Computed values

a single Co adatom on Rh(111) under 1.5% of biaxial tension; RPBE (remark: not checked against measurements); hopping barrier along the easiest diffusion direction 0.184 eV
W adatom on pseudomorphic 2 ML Zn/Cu(111); RPBE (remark: not checked against measurements; the adatom is metastable, as it's lower once it enters or rearranges the surface; functionals disagree on its spin; the added element's arrangement is assumed); hopping barrier along the easiest diffusion direction 0.907 eV